1. SrTaF7 (P21/m), (010) surface, 7.2 Å film: DFT (LDA) E_vac − E_CBM 4.02 eV